First-principles data

Formula, System, Functional, Remark, a_iso(¹¹B) [MHz], ¹¹B anisotropic hyperfine constant b (A∥ = a + 2b) [MHz]
hexagonal BN, "defect pair of substitutional C on the B site and substitutional C on the B site, at the measured lattice, charge +1, spin 1/2, about C2v symmetry, nucleus: B with 3 N at 1.43 to 1.46 Å, 2.46 Å from the atom with the most spin", r2SCAN on HSE06 geometries, in a test radical the isotropic part was over 25% off the all-electron value, -3.76, -0.67